DFT results

α-cristobalite SiO2(101) with 4.9 single silanols per nm², loss peak (mostly the O-H stretch of weakly hydrogen-bonded OH bonded to Si) in the infrared difference spectrum (after less before, reacting groups only, field normal to the surface, 20 cm-1 line width) of the step O-MoCl4* + H2S → O-MoCl3(SH)* + HCl (earlier: MoCl5 binds at O-H and loses Cl as HCl), 1.6 nm² cell
functional: r2SCAN+rVV10
remark: not checked against measurements; the product may have lower forms
decrease in IR intensity per cell (single-line equivalent, matched by peak height): 12 km/mol